DFT results

compound & symmetry & case & method & remark & result \\
\hline
non-crystalline Ga-Zn oxide of metal composition Ga:Zn = 1:5 & - & O atom (neighbours Zn at 2.00 Å (which has 4 O), Zn at 2.01 Å (4 O), Zn at 2.03 Å (4 O), Zn at 2.07 Å (4 O)), defect-free quenched configuration #1, spectral broadening 1 eV, measured ZnO peak used as the energy calibration standard & r2SCAN with half a core hole & such values missed their lab check; a learned potential made the glass & O K-edge absorption onset at a cross section of 0.25 Mb 531.51 eV; centre of gravity of the oxygen K-edge X-ray absorption spectrum over 528–548 eV 538.65 eV; energy position of peak 1 of 2 in the O K-edge X-ray absorption near-edge structure 534.5 eV; position of the 2nd of 2 oxygen K-edge absorption peaks 537.3 eV \\
wurtzite ZnO & P63mc & Ag on Zn's site next to S on O's site, charge 0, spin 1/2, about C3v symmetry, nucleus: S with 3 Zn at 2.27 Å and 1 Ag at 2.32 Å, part of the defect, 2.32 Å from the atom with the most spin & HSE06 hybrid DFT & the isotropic part lacks core polarization & smallest-magnitude principal component of A(³³S) 14.2 MHz; intermediate-magnitude principal value of the ³³S hyperfine tensor 14.2 MHz; largest-magnitude principal value of the ³³S hyperfine tensor 114 MHz \\
cubic cobalt disilicide & Fm-3m & substitutional calcium on the cobalt site & r2SCAN meta-GGA & not checked against measurements & dissolution energy of Ca with elemental bulk Ca and Co as reference states 4.66 eV \\
amorphous In-Ga-Zn oxide (In:Ga:Zn = 1:1:2) & - & Ga atom (bonded to 4 O at 1.81 to 1.88 Å), defect-free, quenched sample 7 & r2SCAN meta-GGA & such values missed their lab check; a learned potential made the glass & C_Q(⁷¹Ga) -7.7 MHz; EFG asymmetry parameter η 0.07 \\